At the SCAN+rVV10 level, a selenium dopant on a phosphorus site in Ca5SbP2 (Fmmm, orthorhombic) (1 in 8) shows a density of states N(E) averaged over approximately EF ± 0.4 eV of 0.271 states/eV per atom.
At the r²SCAN level, B8 AlAs (remark: doubtful) shows a density of states N(E) averaged over approximately EF ± 0.4 eV of 0.207 states/eV per atom.
At the GGA-PBEsol level, a neutral interstitial nitrogen atom in LaRh6Ge4 (P-6m2, hexagonal) (33-atom cell) shows a density of states N(E) averaged over approximately EF ± 0.4 eV of 0.424 states/eV per atom.
At the HSE06+D3(BJ) level, TaPt3S4Se4 (P3m1) shows a density of states N(E) averaged over approximately EF ± 0.4 eV of 0.147 states/eV per atom.
According to GGA-PBEsol, a neutral vacant oxygen site (4-fold site) in SrTcO3 (Imma, orthorhombic) (30-atom cell) has a density of states N(E) averaged over approximately EF ± 0.4 eV of 0.549 states/eV per atom.
According to r²SCAN, a tin dopant on a molybdenum site (10-fold site) in MoAl4 (Cm, monoclinic) (1 in 6) has a density of states N(E) averaged over approximately EF ± 0.4 eV of 0.243 states/eV per atom.
At the GGA-PBEsol level, a phosphorus dopant on a sulfur site in a sheet of NbS2 (1 in 24) shows a density of states N(E) averaged over approximately EF ± 0.4 eV of 0.495 states/eV per atom.
According to LDA, a nitrogen dopant on a carbon site in Cr23C6 (Fm-3m, cubic) (1 in 6) has a density of states N(E) averaged over approximately EF ± 0.4 eV of 0.882 states/eV per atom.